We ran hybrid DFT (HSE06) on vanadium replacing Al in zinc-blende aluminium phosphide [F-43m] (remark: this method missed its lab check on levels) and found that its PL FWHM (300 K, hole capture, initial charge -1) is 0.28 eV.

When Bi replacing Zn in MgZn7Se8 [F-43m] (ordered-alloy cell, site 4b, Se coordination number 4, mean interatomic distance to these Se atoms 2.47 Å) is calculated with DD-RSH-CAM (remark: a lower state may be missing), the PL FWHM (300 K, hole capture, initial charge 0) is 0.44 eV.

We ran DD-RSH-CAM on interstitial Fe in gamma-InSe [R3m] (remark: a lower state may be missing; a charge may not be stable; this method missed its lab check on levels) and found that its PL FWHM (300 K, hole capture, initial charge +1) is 0.23 eV.

When Br replacing S in rhombohedral molybdenum disulphide (at the 3a Wyckoff position with 3 Mo nearest neighbours, average distance 2.40 Å) is calculated with hybrid DFT (HSE06) (remark: this method missed its lab check on levels), the PL FWHM (300 K, hole capture, initial charge 0) is 0.21 eV.